Simulation summary

HSE06 gives a near-interface Ga-O bond (regular, non-defective) in SiO₂ on polar-face GaN (0.0 Å into the GaN from interface 1, the Ga face, (0001), of GaN against SiO2, total charge 0, reaction: among the atoms of Ga-O + HF, a step that breaks Ga-O, Ga-F and O-H and forms Ga-F, Ga-O and O-H) (remark: one path at one site in one model; not checked against measurements) a ΔE = E_final − E_initial of -0.65 eV.